{"compound": "Si vacancy near the SiO2/Si(111) interface", "system": "d = 1.5 Å into Si from interface 2, 4 bonded Si neighbours", "method": "TASK", "remark": "one site in one model; includes a wider rearrangement of the stack; the carrier is trapped on other atoms nearby; the same calculation in HSE06 missed its lab check", "0/-1 trap level above the silicon valence band edge [eV]": 0.90}